Simulation summary

Q: What does RPBE ΔSCF on r2SCAN+rVV10 geometries give for a surface Mo atom (bonded to O and 10 Mo, and to O of the adsorbate; 1.1 Å below the adsorbate-free surface's top heavy atom) beside intact adsorbed HCOOH on Mo(110) slab with a p(2×1) array of O adatoms in threefold-coordinated hollows (½ monolayer) (adsorbate coverage of 0.89 per nm²) (remark: at best metastable, as a reacted form is lower)?
A: The Mo 3d5/2 binding energy (referenced to the Fermi level, calibrated to one measured line) is 228.13 eV and the Mo 3d5/2 core-level shift with respect to the substrate line is 0.23 eV.